With WC, we obtain for AgCu2In (F-43m) (at 6 GPa) a density of electronic states g(E) within roughly 0.2 eV on either side of the Fermi level of 0.259 states/eV per atom and an average band velocity magnitude at E$_F$ of 13.04 10⁵ m/s.
Calculations on Tl (Im-3m, #229) with GGA-PBE yield a density of electronic states g(E) within roughly 0.2 eV on either side of the Fermi level of 0.497 states/eV per atom, an average band velocity magnitude at E$_F$ of 11.70 10⁵ m/s, a ħω_p (directional average) of 7.965 eV and a direction-averaged resistivity scaling figure of merit (ρ$_{0λ}$) of 9.959 10⁻¹⁶ Ω m².
Calculations on simple cubic Si ((111) biaxial strain, ε = +2%) with LDA yield a density of electronic states g(E) within roughly 0.2 eV on either side of the Fermi level of 0.442 states/eV per atom, an average band velocity magnitude at E$_F$ of 12.61 10⁵ m/s, a ΔE vs. the undeformed cell of 4.640 meV atom⁻¹ and a ⟨σ$_∥$⟩ (tension positive) of 1.745 GPa.
Calculations on hcp Nb (P63/mmc) with GGA-PBEsol yield a density of electronic states g(E) within roughly 0.2 eV on either side of the Fermi level of 1.404 states/eV per atom.
With GGA-PBE, we obtain for the Cu-Sn compound Cu$_3$Sn (P6$_3$/mmc, #194) a density of electronic states g(E) within roughly 0.2 eV on either side of the Fermi level of 0.270 states/eV per atom.
Calculations on ZrVN$_2$ (zirconium vanadium nitride) (P4/mmm, #123) with r²SCAN yield a density of electronic states g(E) within roughly 0.2 eV on either side of the Fermi level of 0.427 states/eV per atom and an average band velocity magnitude at E$_F$ of 4.215 10⁵ m/s.
Calculations on the Mo-Co-Ni compound Mo$_2$CoNi (Pmmm, #47) with PW91 yield a density of electronic states g(E) within roughly 0.2 eV on either side of the Fermi level of 0.758 states/eV per atom.
Calculations on B1 CdTe with LDA yield a density of electronic states g(E) within roughly 0.2 eV on either side of the Fermi level of 0.445 states/eV per atom and an average band velocity magnitude at E$_F$ of 6.111 10⁵ m/s.
Calculations on the Pd-Ni compound PdNi$_3$ (Cmmm, #65) with GGA-PBE yield a density of electronic states g(E) within roughly 0.2 eV on either side of the Fermi level of 1.649 states/eV per atom, an average band velocity magnitude at E$_F$ of 2.402 10⁵ m/s, a degree of spin polarisation around E$_F$ of -79.69 % and a largest single-site spin moment (m$_{max}$) of 0.799 Bohr magnetons.
Calculations on TiSi (titanium silicide) (Cmmm, #65) ((001) biaxial strain, ε = -1.5%) with SCAN yield a density of electronic states g(E) within roughly 0.2 eV on either side of the Fermi level of 0.487 states/eV per atom.
Calculations on the Sn-Al compound SnAl$_2$ (I4/mmm, #139) (in the GaAl$_2$ lattice) with LDA yield a density of electronic states g(E) within roughly 0.2 eV on either side of the Fermi level of 0.419 states/eV per atom.
With PBE+SOC, we obtain for δ-WN (biaxially strained by +2.4% in the (0001) plane, cell otherwise fixed) a density of electronic states g(E) within roughly 0.2 eV on either side of the Fermi level of 0.594 states/eV per atom and an average band velocity magnitude at E$_F$ of 5.895 10⁵ m/s.
With LDA, we obtain for GeSiSb2Cl2 (Pmm2) (on the lattice of GeSiBi2Cl2) a density of electronic states g(E) within roughly 0.2 eV on either side of the Fermi level of 0.350 states/eV per atom.
With GGA-PBE, we obtain for FeCrSi$_2$ (iron chromium silicide) (P2$_1$, #4) ([100] axis strained uniaxially by -1.5%) a density of electronic states g(E) within roughly 0.2 eV on either side of the Fermi level of 0.777 states/eV per atom, a degree of spin polarisation around E$_F$ of -10.57 % and a largest single-site spin moment (m$_{max}$) of 0.677 Bohr magnetons.
With GGA-PBE, we obtain for Ba$_2$CuO$_2$Te (P4/mmm, #123) ([001] axis strained uniaxially by +1%) a density of electronic states g(E) within roughly 0.2 eV on either side of the Fermi level of 0.401 states/eV per atom, a ΔE vs. the undeformed cell of 0.427 meV atom⁻¹ and a uniaxial stress σ (positive in tension) of 0.681 GPa.
With SCAN, we obtain for ZrSnS$_4$ (zirconium tin sulfide) (P-4m2, #115) (remark: doubtful) a density of electronic states g(E) within roughly 0.2 eV on either side of the Fermi level of 0.069 states/eV per atom.